Computed values

crystal  system  theory  remark  alloy formation energy referenced to the corresponding HfSeTe and HfSTe sheets [meV per atom]
Hf4 S3 Se1 Te4  sheet  PET-OMAD-S (machine-learned potential)  doubtful: the cell and its end members may not have kept one structure  -0.776